PBEsol predicts that a neutral Co vacancy in CoCuAl2 (P4/mmm) (32-atom cell) has a DOS near EF (about ±0.4 eV) of 0.385 states/eV per atom and a largest atomic spin magnetic moment of 0.001 Bohr magnetons.
LDA gives GeSi11 (No. 25) a calculated widest gap in the density of states around EF of 0.506 eV and a calculated highest occupied to lowest unoccupied eigenvalue gap of 0.506 eV.
r2SCAN+rVV10 predicts that neutral Si on the Ge site (next to 3 Si and 1 Sn) in SnSi2Ge3 (No. 156) (24-atom cell, from the pure elements) (remark: doubtful: it includes the strain energy of another functional's geometry) has a formation energy of 0.12 eV.
PBE+D3(BJ) predicts that a sheet of Ga3SeS2 (C2/m) (3 layers) has an electron affinity of 4.05 eV.
r2SCAN gives the (110) surface of EuO (Fm-3m) (7.0 Å film) a magnetization M of 3.50 Bohr magnetons per atom.
vdW-DF-cx gives InAl4Sb5(100) surface (No. 44) (4.5 Å film) an electron affinity of 3.53 eV.
PBEsol gives a neutral Al vacancy defect (site 1 of 3) in Na7Al3O8 (No. 2) (36-atom cell) a net μ_spin per cell of 3 Bohr magnetons and a largest atomic spin magnetic moment of 0.792 Bohr magnetons.
PET-OMAD-S (machine-learned potential) gives cadmium germanium nitride(11-20) surface (No. 156) (9.9 Å film) a surface energy γ of 0.61 J/m^2.
PBEsol+D3(BJ) predicts that Cd4SeS3 (No. 215) has an atomic volume of 24.7 Å^3/atom.
PBE predicts that the (101) surface of Nd2SbO2 (I4/mmm) (3.8 Å film) (remark: doubtful) has a DOS near EF (about ±0.2 eV) of 0.776 states/eV per atom and a spin polarization around the Fermi energy of 63.32 %.
HSE06@PBE gives GaAlN2(11-20) surface (No. 160) (7.9 Å film) an ionization potential (IP) of 6.49 eV.
PBE+D3(BJ) gives Sn2SSe3 (No. 6) a mean spacing of neighbouring layers of 5.960 angstrom.
r2SCAN+rVV10 predicts that W-site Mo in WSnS2Se2 (No. 156) (1 in 4) has a DOS near EF (about ±0.4 eV) of 0.147 states/eV per atom.
PBEsol predicts that Sn7S2Se5 (No. 12) has an atomic volume of 25.6 Å^3/atom.
LDA predicts that Y3Sb2P (Immm) has an atomic volume of 25.6 Å^3/atom.
PBEsol gives alpha-titanium(III) oxide(0001) surface (4.6 Å film) a DOS near EF (about ±0.2 eV) of 0.623 states/eV per atom.